First-principles data

LuCu2ScO4 (P-3m1); r²SCANh; volume: 14 Å³ per atom
Pt3Ga (I-4); r2SCAN; density: 17.80 g/cm³; energy above competing phases: 146 meV/atom; cohesive energy: 5.30 eV/atom; states at Fermi level: 0.44 per eV per atom
YMg2Be3Si3 (P-6m2); r2SCAN; bulk modulus: 78 GPa
TlAlTi2O6 (Cm); r²SCAN+rVV10; density: 5.32 g/cm³; cohesive energy: 6.26 eV/atom